Simulation summary

DFT-PBE run on orthorhombic CoNi2Cu4 (Imm2), +2.25% uniaxial deformation along [010] finished: magnetic moment = 0.32 μB per atom